Simulation summary

SnCuO2 (P4mm); optB88-vdW; D(E_F): 0.512 states/eV per atom; average Fermi velocity: 2.947 10⁵ m/s; polycrystalline shear modulus in the Voigt-Reuss-Hill approximation: 17.09 GPa; VRH-averaged elastic modulus E: 44.37 GPa; second-order elastic constant C11: 137.7 GPa; second-order elastic constant C12: 82.55 GPa